Q: What does GGA-PBEsol give for a neutral Si vacancy (site 5 of 5) in Ge₆Si₅C (P3m1) (supercell size: 36 atoms)?
A: The average nearest-neighbor outward relaxation at the defect site is -0.431 Å and the largest host-atom relaxation distance is 0.501 Å.

Q: What does GGA-PBEsol give for a neutral Sb antisite on the As site in In₃PAsSb (Cm) (supercell size: 36 atoms)?
A: The average nearest-neighbor outward relaxation at the defect site is 0.131 Å and the largest host-atom relaxation distance is 0.142 Å.

Task: estimate the GGA-PBEsol result for a neutral Al vacancy (site 2 of 3) in GaAlP2 (P3m1) (36-atom cell).
Answer: average nearest-neighbor outward relaxation at the defect site -0.213 Å and largest host-atom relaxation distance 0.216 Å

Q: What does GGA-PBE give for a neutral Ti vacancy (site 2 of 3) in Ti₃ZrSi₄ (Pm) (supercell size: 32 atoms)?
A: The average nearest-neighbor outward relaxation at the defect site is -0.093 Å and the largest host-atom relaxation distance is 0.136 Å.

Q: What does GGA-PBEsol give for a neutral Al vacancy (site 1 of 3) in AlInSb₂ (Cm) (supercell size: 36 atoms)?
A: The average nearest-neighbor outward relaxation at the defect site is -0.342 Å and the largest host-atom relaxation distance is 0.621 Å.

Q: What does rev-vdW-DF2 give for a neutral B vacancy in AlB2N3 (Cm) (36-atom cell)?
A: The average nearest-neighbor outward relaxation at the defect site is 0.218 Å and the largest host-atom relaxation distance is 0.435 Å.

Q: What does GGA-PBE give for a neutral Pd-on-Al antisite in Li2PdAl (F-43m) (32-atom cell)?
A: The average nearest-neighbor outward relaxation at the defect site is 0.012 Å and the largest host-atom relaxation distance is 0.119 Å.

Q: What does rev-vdW-DF2 give for a neutral Se-on-Mo antisite (next to 3 S and 3 Te) in Mo2S2SeTe (P3m1) (24-atom cell)?
A: The average nearest-neighbor outward relaxation at the defect site is 0.154 Å and the largest host-atom relaxation distance is 0.224 Å.

Task: estimate the LDA result for a neutral Mo-on-Ge antisite in MoGeSi (I4mm) (27-atom cell).
Answer: average nearest-neighbor outward relaxation at the defect site -0.010 Å and largest host-atom relaxation distance 0.042 Å

Q: What does rVV10 give for a neutral Te vacancy (site 3 of 4) in Mo₃WSe₄Te₄ (P3m1) (supercell size: 36 atoms)?
A: The average nearest-neighbor outward relaxation at the defect site is 0.128 Å and the largest host-atom relaxation distance is 0.241 Å.

Q: What does GGA-PBEsol give for a neutral Te vacancy (next to 3 Cd and 3 Mg) in CdMg4SeTe4 (R-3m) (30-atom cell)?
A: The average nearest-neighbor outward relaxation at the defect site is 0.110 Å and the largest host-atom relaxation distance is 0.154 Å.

Q: What does GGA-PBEsol give for a neutral Ti vacancy (site 1 of 2) in Ti₃CN₂ (C2/m) (supercell size: 30 atoms)?
A: The average nearest-neighbor outward relaxation at the defect site is 0.071 Å and the largest host-atom relaxation distance is 0.096 Å.

Q: What does GGA-PBE give for a neutral Cu antisite on the Mg site in Cu₂Mg (Fd-3m) (supercell size: 24 atoms)?
A: The average nearest-neighbor outward relaxation at the defect site is -0.037 Å and the largest host-atom relaxation distance is 0.131 Å.

Task: estimate the LDA result for a neutral Fe vacancy in NiCoFe (Imm2) (supercell size: 27 atoms).
Answer: average nearest-neighbor outward relaxation at the defect site -0.019 Å and largest host-atom relaxation distance 0.104 Å

Q: What does r²SCAN+D3(BJ) give for a neutral H vacancy (site 2 of 2) in H₄CdZnO₄ (P2/m) (supercell size: 30 atoms)?
A: The average nearest-neighbor outward relaxation at the defect site is 0.058 Å and the largest host-atom relaxation distance is 0.827 Å.

Q: What does GGA-PBE give for a neutral Al vacancy in WAlBi (I4mm) (27-atom cell)?
A: The average nearest-neighbor outward relaxation at the defect site is -0.012 Å and the largest host-atom relaxation distance is 0.392 Å.